Q: What does N12 give for the (11-20) surface of CsRbLa2O4 in P-6m2 (9.3 Å film) (remark: doubtful: it includes the strain energy of another functional's geometry)?
A: The γ<sub>surf</sub> is 0.53 J m⁻².

Q: What does DFT-r2SCAN give for the (100) surface plane of Mg<sub>2</sub>Pd<sub>2</sub>In<sub>3</sub> in C2/m (9.1 Å film)?
A: The γ<sub>surf</sub> is 0.91 J m⁻².

Task: estimate the DFT-PBEsol result for the (010) surface plane of BaSnS<sub>3</sub> in Pnma (5.9 Å film).
Answer: γ<sub>surf</sub> 0.52 J m⁻²

Q: What does SevenNet-l3i5 (machine-learned potential) give for the (100) surface plane of Rb<sub>2</sub>KTcO<sub>4</sub> in I-4 (12.7 Å film)?
A: The γ<sub>surf</sub> is 0.11 J m⁻².